| crystal | method | remark | molar reaction enthalpy Δ_rH at T = 298 K [kJ/mol] | ΔG_r at 1 bar and 100 °C [kJ/mol] | ΔG_r at 1 bar and 200 °C [kJ/mol] | ΔG_r at 1 bar and 300 °C [kJ/mol] | ΔG_r at 1 bar and 400 °C [kJ/mol] |
|---|---|---|---|---|---|---|---|
| gas-phase CH3OH activation by RhH(CO)3 through oxidative addition to yield RhH2(CH3O)(CO)3 | ωB97M-V//ωB97X-D3(BJ) | this method missed its lab check on transition metals' reaction enthalpies | 71.7 | 135.0 | 152.4 | 169.8 | 187.0 |
| the gas-phase protolysis MoH2Cp2 + H2O2 → MoH(OOH)Cp2 + H2 | ωB97M-V//ωB97X-D3(BJ) | this method missed its lab check on transition metals' reaction enthalpies | -5.0 | 11.8 | 16.0 | 19.9 | 23.5 |